Simulation summary

formula  symmetry  functional  directionally averaged Drude plasma energy [eV]
tetragonal Rh2FeGe  I4/mmm  r2SCAN, from the Fermi surface  5.22